DFT results

Crystal & Symmetry & System & measured & Method & Remark & Result \\
\hline
rhombohedral La2 S6 W1 & R-3 & - & - & optB88-vdW & without LO-TO splitting & highest phonon wavenumber at q = 0 (without LO–TO splitting) 400 1/cm \\
SnTe & R-3m & on the lattice of GeTe & unstrained SnTe (rock-salt, Fm-3m): bulk modulus = 42 GPa & GGA-PBEsol & - & K$_0$ 93 GPa \\
tetragonal Ga1 Nb1 O4 & I-4m2 & - & - & r2SCAN+rVV10 & - & directionally averaged hole effective mass (harmonic mean) 1.237 mₑ \\
monoclinic Al1 As1 Ga3 P3 & Cm & - & - & GGA-PBE & - & theoretical VBM–CBM gap 1.30 eV \\
tetragonal Ag1 Cu2 Ta1 Ti1 & I4mm & - & - & LAK & - & volume 15.9 Å3/atom \\
K2TaNbO6 & Amm2 & -0.75% biaxial strain in the (001) plane & - & PET-MAD-S 1.6 (machine-learned potential) & - & strain-induced change in total energy 1.491 meV atom⁻¹; direction-averaged in-plane stress σ$_{ip}$ (positive for tension) -2.454 GPa \\
tetragonal Ge1 Pt2 Si1 Ti2 & P-4m2 & +1.6% equibiaxial strain in (001) & - & GGA-PBE & - & perpendicular strain ε$_⊥$ along the (001) normal -1.877 % \\
AuTlTe2 & I-4m2 & -1.5% biaxial strain in the (001) plane & - & revPBE & doubtful: the average over energy may be far from the value at the Fermi level itself, and can even change the other way & N(E) within ~0.2 eV of E$_F$ 0.480 states/eV per atom \\